formula, symmetry, functional, distance to the convex hull [meV/atom], atomisation energy per atom [eV atom⁻¹], mass per unit volume [g cm⁻³]
Ag2Ti4O9, C2/m, r2SCAN, 20, 6.01, 4.92